## Ti3MoCu2 (space group P4/mmm), (110) surface, 6.7 Å film
DFT (PBEsol) results
electron work function: 4.43 eV

## MoNb₂Zn(110) (space group P4/mmm), t_film = 4.6 Å
optB86b-vdW results
electron work function: 4.79 eV

## FeB4 (space group Pnnm), (001) surface, 7.5 Å film
DFT (PBEsol) results
electron work function: 5.39 eV

## B₂FeMn₂(101) (space group P4/mbm), t_film = 9.0 Å
DFT (r2SCAN) results
remark: doubtful
electron work function: 4.21 eV

## PtPdTe2Se2 (space group Pc), (010) surface, 19.6 Å film
DFT (PBEsol) results
electron work function: 4.60 eV

## Hf₃Zn₂(101) (space group P4/mmm), t_film = 12.7 Å
HISS results
electron work function: 4.04 eV

## Al₃Cu₃Pt₄(112̄0) (space group P3m1), t_film = 6.2 Å
DFT (r2SCAN) results
electron work function: 4.76 eV

## NiAu2Sb6 (space group P-31m), (11-20) surface, 6.8 Å film
DFT (PBEsol) results
remark: doubtful: this method may have relaxed the cell to another structure than the given one
electron work function: 4.69 eV

## Mg3Hf2TaN6 (space group C2/m), (100) surface, 19.9 Å film
v2-sregTM results
electron work function: 2.26 eV

## Ti2Ni2AlBi (space group I-42d), (110) surface, 4.1 Å film
DFT (PBEsol) results
electron work function: 4.07 eV

## GaGeMn(100) (space group I4/mmm), t_film = 7.8 Å
DFT (LDA) results
electron work function: 4.47 eV

## Nb5CrMn4 (space group P4/mmm), (110) surface, 8.6 Å film
DFT (r2SCAN) results
electron work function: 4.49 eV